With DFT (PBEsol), we obtain for Tl3BrF2 (Cmcm) a formation energy of -1.3 eV per atom.
Calculations on GaMn$_3$TlO$_8$ (R$\bar{3}$m, No. 166) with HSE06 hybrid DFT yield a theoretical least direct gap of 3.01 eV.
Calculations on Hg$_3$CuZr$_4$ (I4/mmm, No. 139) with DFT (PBE) yield a theoretical band gap of 0.0 eV.
With r2SCAN meta-GGA, we obtain for HgCu$_2$S$_2$ (C2, No. 5) an energy above competing phases of 45 meV/atom.
Calculations on Na3AlAs2 (Ibam) with r2SCAN meta-GGA yield a formation energy of -0.7 eV per atom.
With mBJ, we obtain for CdLi$_2$GeS$_4$ (Pmn2$_1$, No. 31) a theoretical excess of the least direct gap over the band gap in mBJ of 0.00 eV.
With r2SCAN+U (U by linear response), we obtain for corundum-type Co$_2$O$_3$ (element: Co) a band gap by r2SCAN+U, with its own U and no V of 3.47 eV. Measurements on Co2O3 (phase not stated) find a band gap of 1.8 eV (approximate value).
With optB88-vdW, we obtain for defect chalcopyrite In$_2$ZnTe$_4$ a volume of 34 Å³ per atom.
With r2SCAN+U, we obtain for Li2V(PO4)F (C2/c) a net magnetic moment of 0.0 μB per atom.
Calculations on hexagonal OsB (spin-paired calculation) with r2SCAN meta-GGA yield a formation energy of -0.3 eV per atom.
Calculations on AlTl$_3$F$_6$ (I4/mmm, No. 139) with r2SCAN meta-GGA yield a theoretical band gap of 3.2 eV.
With r2SCAN+rVV10, we obtain for Be$_{10}$W$_2$C$_7$ (R3m, No. 160) a formation energy of -0.2 eV per atom.